Calculated properties

Q: What does MPB, on r²SCAN with the gap of HSE06 give for AlSi4C4N in R3m?
A: The shortest anomalous-dispersion wavelength λ_min of a waveguide is 505 nm.

Q: What does MPB, on r²SCAN with the gap of HSE06 give for monoclinic BeTaBO5 in P21/c?
A: The shortest anomalous-dispersion wavelength λ_min of a waveguide is 615 nm.

Task: estimate the MPB, on r²SCAN+rVV10 with the gap of HSE06 result for monoclinic BiAsO4 in C2/c.
Answer: shortest anomalous-dispersion wavelength λ_min of a waveguide 575 nm

Q: What does MPB, on r²SCAN with the gap of HSE06 give for tetragonal ZrSiO4 in I41/amd?
A: The shortest anomalous-dispersion wavelength λ_min of a waveguide is 536 nm.